First-principles data

## AlGaSn$_{4}$Y$_{4}$ [No. 47], m/n superlattice, m = 1, n = 1
r2SCAN+D3(BJ) results
near-Fermi-level density of states (DOS, window half-width ≈ 0.4 eV): 0.441 states/eV per atom

## OTi$_{2}$Zn [No. 63]
GGA-PBEsol results
near-Fermi-level density of states (DOS, window half-width ≈ 0.4 eV): 0.701 states/eV per atom

## Al$_{2}$Ti [No. 65]
rev-vdW-DF2 results
near-Fermi-level density of states (DOS, window half-width ≈ 0.4 eV): 0.474 states/eV per atom

## Cu$_{2}$Ta$_{5}$V$_{5}$ [No. 51], m/n superlattice, m = 2, n = 2
r2SCAN+SOC results
near-Fermi-level density of states (DOS, window half-width ≈ 0.4 eV): 1.127 states/eV per atom

## Ag$_{6}$Cu$_{4}$ScZr [No. 25], m/n superlattice, m = 1, n = 1
GGA-PBEsol results
near-Fermi-level density of states (DOS, window half-width ≈ 0.4 eV): 0.503 states/eV per atom

## NbTi [No. 164], m/n superlattice, m = 2, n = 2
MS-B86bl results
near-Fermi-level density of states (DOS, window half-width ≈ 0.4 eV): 1.343 states/eV per atom

## dimanganese nitride (Mn$_{2}$N) [No. 58]
GGA-PBEsol results
near-Fermi-level density of states (DOS, window half-width ≈ 0.4 eV): 0.868 states/eV per atom
spin polarization near the Fermi level: 8.79 %
largest single-site spin moment (m$_{max}$): 1.636 Bohr magnetons
lab value: Mn2N (orthorhombic, Pbcn): ordered moment 1.6 μB (for Mn, 120 K)

## IrMnPt$_{2}$ [No. 123]
HSE06 results
remark: not the ground state
near-Fermi-level density of states (DOS, window half-width ≈ 0.4 eV): 0.514 states/eV per atom
spin polarization near the Fermi level: 20.89 %
largest single-site spin moment (m$_{max}$): 4.212 Bohr magnetons

## CuGa$_{2}$ZnZr$_{4}$ [No. 166]
LDA results
near-Fermi-level density of states (DOS, window half-width ≈ 0.4 eV): 0.725 states/eV per atom

## niobium disulfide (NbS$_{2}$) [No. 166]
r2SCAN+rVV10 results
near-Fermi-level density of states (DOS, window half-width ≈ 0.4 eV): 0.516 states/eV per atom

## Cd$_{2}$Ni$_{2}$Pt$_{2}$TiZr [No. 115], m/n superlattice, m = 2, n = 2
r²SCAN results
near-Fermi-level density of states (DOS, window half-width ≈ 0.4 eV): 0.648 states/eV per atom

## Co2AlSi2 [P-3m1]
AM05 results
near-Fermi-level density of states (DOS, window half-width ≈ 0.4 eV): 0.331 states/eV per atom

## FMoSeTe [No. 10], m/n superlattice, m = 1, n = 1
HSE06 results
remark: doubtful: the cells may differ in a second way, such as a distortion that only some of them made, so their differences needn't come from the stated change
near-Fermi-level density of states (DOS, window half-width ≈ 0.4 eV): 0.303 states/eV per atom

## Ru$_{2}$Si$_{2}$Zr [No. 139]
r²SCAN results
near-Fermi-level density of states (DOS, window half-width ≈ 0.4 eV): 0.388 states/eV per atom

## Al$_{6}$FeLa$_{2}$Ru [No. 123], m/n superlattice, m = 1, n = 1
HSE06 results
near-Fermi-level density of states (DOS, window half-width ≈ 0.4 eV): 0.239 states/eV per atom

## CrTi$_{2}$ [No. 139]
AM05 results
near-Fermi-level density of states (DOS, window half-width ≈ 0.4 eV): 1.646 states/eV per atom